Calculations on gaseous MoClBr4 (name: tetrabromochloromolybdenum) with binary-encounter-Bethe (BEB) theory on Hartree-Fock orbitals with an ωB97M-V threshold (remark: not checked against measurements; its ionization threshold is unsure; Hartree-Fock's electronic state may differ from DFT's) yield a k_ion (Maxwellian electrons, k_BT = 2 eV) of 5.4e-16 m³/s, a k_ion (Maxwellian electrons, k_BT = 3 eV) of 4.7e-15 m³/s, a k_ion (Maxwellian electrons, k_BT = 5 eV) of 3.2e-14 m³/s and a k_ion (Maxwellian electrons, k_BT = 10 eV) of 1.6e-13 m³/s.